Computed values

a (100)-oriented GaSrN surface [P4/nmm] (film thickness 7.5 Å) was studied in MACE-MPA-0 (machine-learned potential), where its surface energy σ equals 0.69 J/m^2.
a (100)-oriented Al$_{2}$NiY surface [Cmmm] (film thickness 6.2 Å) was studied in HSE06, where its vacuum work function equals 4.09 eV.
Within r2SCAN, vanadium replacing palladium in pyrite-type PdN$_{2}$ (sublattice concentration 1/16) is found to have a lattice parameter a of 4.990 angstrom and a mean dopant-site bond length (CN = 6) of 2.152 angstrom.
a (010)-oriented CoZr$_{2}$Si$_{2}$ surface [C2/m] (film thickness 5.8 Å) was studied in HSE06, where its calculated bandgap equals 0.00 eV.